Calculated properties

ordered Cd0.5Zn0.5S(110) in Pmn21, orthorhombic (13.7 Å film) was studied in N12-SX, where its electron affinity (EA) equals 3.55 eV. KInSe(110) in Cmcm, orthorhombic (11.8 Å film) was studied in r²SCAN+D3(BJ), where its electron affinity (EA) equals 3.70 eV. CaAg2GeF8(010) in Cmmm, orthorhombic (7.6 Å film) was studied in GGA-PBEsol, where its electron affinity (EA) equals 4.44 eV. Within r²SCAN, Ag2CdGeSe2Te2(110) in Fmm2, orthorhombic (9.2 Å film) is found to have an electron affinity (EA) of 4.11 eV. A freestanding sheet of YInSe3 in R3m, rhombohedral (1 layer) was studied in HISS (remark: doubtful), where its electron affinity (EA) equals 4.16 eV. Neutral v_Te (site 1 of 3) in a sheet of ordered Sb2Se1.5Te1.5 (20-atom cell) was studied in PBE0@PBE (remark: doubtful), where its electron affinity (EA) equals 4.16 eV. Within r²SCAN+D3(BJ)-ATM, the (100) surface of Ruddlesden-Popper Ba2ZrO4 in I4/mmm (4.2 Å film) is found to have an electron affinity (EA) of 0.72 eV. MgZn2S3(010) in Imm2, orthorhombic (11.6 Å film) was studied in r²SCAN, where its electron affinity (EA) equals 3.50 eV. Tl2PtCl5Br(100) in I4mm, tetragonal (10.4 Å film) was studied in HISS, where its electron affinity (EA) equals 4.77 eV. Within HSE, the (100) surface of Be2Zn3SSe4 in I-4m2 (3.8 Å film) is found to have an electron affinity (EA) of 2.58 eV. The (100) surface of PbO2 in Pnma (16.3 Å film) was studied in HSEsol+SOC, where its electron affinity (EA) equals 7.33 eV. The (001) surface of CuSnBiSe3 in P21/m (8.8 Å film) was studied in HSE, where its electron affinity (EA) equals 3.84 eV. Within WC, In2SnSe(110) in I-42d, tetragonal (4.5 Å film) is found to have an electron affinity (EA) of 3.60 eV. Within r²SCAN, BaGaSnH(11-20) in P3m1, trigonal (4.5 Å film) is found to have an electron affinity (EA) of 3.20 eV. The (100) surface of LaCN2F in Cmcm (7.7 Å film) was studied in r²SCAN+SOC, where its electron affinity (EA) equals 1.71 eV. Within HSE06+D3(BJ), a freestanding sheet of ordered ZrS0.5SeTe0.5 in Cm, monoclinic (2 layers) (remark: doubtful: this k-mesh is coarse for a metal) is found to have an electron affinity (EA) of 5.04 eV.